According to r2SCAN+U, Co5F12 (P-1) (remark: the magnetic order is undecided) has a net magnetization of 0.53 μB/atom.